Calculated properties

| Formula | Space group | Method | Result |
|---|---|---|---|
| TlHgGe2O7 | Imma | r²SCAN | maximum magnetic moment on an individual atom 0.33 μ_B; μ_0M_s 0.09 T; absolute spin polarisation at the Fermi level 100 %; energy of the lowest non-ferromagnetic order relative to the ferromagnetic state 24 meV per magnetic atom |
| La2Ga2I | P63/mmc | r2SCAN+rVV10 | average surface energy γ_avg of the Wulff particle 0.83 J/m2; relative area of the most exposed facet family in the Wulff construction 43 %; flatness of the minimum-surface-energy crystal shape 1.52; equilibrium crystal shape (ECS) elongation 1; sphericity of the Wulff shape 0.93; formation energy at a particle size of 5 nm -0.903 eV per atom |